| formula | system | functional | remark | ¹⁷O quadrupolar coupling constant C_Q [MHz] |
|---|---|---|---|---|
| low-density non-crystalline InGaZnO₄ (mass density 4.75 g/cm³) | O atom (bonded to 1 In, 1 Ga and 1 Zn; 3.79 Å from the defect) at an O vacancy holding one H (charge +1; as H on metal; the missing O was bonded to 2 Ga and 1 Zn; nearest metals Zn at 2.0 Å, Ga at 2.5 Å, Ga at 3.3 Å, In at 3.6 Å and In at 3.7 Å) | LAK on r²SCAN geometries | such values missed their lab check; a learned potential made the glass; includes a lasting rearrangement of the glass | 3.41 |